{"compound": "Hf₄IrSi₈Ti₂Zr", "space_group": "#6", "method": "vdW-DF-cx", "N(E) within ~0.4 eV of E_F [states/eV per atom]": 0.435}
{"compound": "alpha-tin monoxide", "system": "N_O, site fraction 1/16", "method": "rVV10", "N(E) within ~0.4 eV of E_F [states/eV per atom]": 0.106}
{"compound": "CGeSi₂", "space_group": "#156", "method": "PBE", "N(E) within ~0.4 eV of E_F [states/eV per atom]": 0.215}
{"compound": "Ti4GaC2Bi", "space_group": "P-6m2", "system": "neutral Ga vacancy, 32-atom cell", "method": "PBE", "N(E) within ~0.4 eV of E_F [states/eV per atom]": 0.622}